Relaxed structures from a DFT study of the gas-phase protolysis MoOF4 + (CH3)2NNH2 → MoO(CH3N(CH3)NH)F3 + HF

They can include metastable forms and fragments. Learned potentials proposed many of the starting structures.

A free molecule (2 C, 3 F, 7 H, 1 Mo, 2 N and 1 O atoms, singlet), relaxed in ωB97X-D3(BJ):
16
pbc="F F F"
Mo 0.701 -1.196 -1.05
C 0.302 0.524 1.583
H -0.512 0.809 2.269
H 1.045 1.33 1.539
H 0.796 -0.391 1.932
N -0.244 0.304 0.237
C -0.895 1.492 -0.33
H -0.141 2.277 -0.474
H -1.334 1.232 -1.297
H -1.681 1.84 0.359
N -0.921 -0.88 0.019
H -1.12 -1.43 0.849
F 0.555 0.24 -2.261
F 0.041 -2.958 -0.782
F 1.41 -2.036 -2.56
O 1.997 -1.157 -0.032

The reactants' complex (2 C, 4 F, 8 H, 1 Mo, 2 N and 1 O atoms, singlet), relaxed in ωB97X-D3(BJ):
18
pbc="F F F"
Mo 0.383 -1.964 0.258
F 1.358 -1.237 1.651
F -0.784 -2.049 -1.188
F -1.116 -1.759 1.33
F 1.763 -1.546 -0.886
O 0.679 -3.563 0.478
C 1.099 1.261 0.277
H 1.194 1.178 1.366
H 0.949 2.32 0.002
H 2.009 0.888 -0.205
N -0.046 0.454 -0.18
C -1.281 0.902 0.487
H -2.126 0.301 0.128
H -1.466 1.97 0.267
H -1.189 0.764 1.572
N -0.13 0.631 -1.599
H -0.554 1.538 -1.79
H -0.741 -0.09 -1.967
